Computed values

According to r²SCAN, wurtzite BeS in P63mc has a rms displacement along one axis at 0 K (Be) of 0.065 Å and a rms displacement along one axis at 0 K (S) of 0.046 Å.